{"formula": "KCs2As", "sg": "No. 194", "xc": "hybrid DFT (HSE06)", "computed band gap [eV]": 0.67}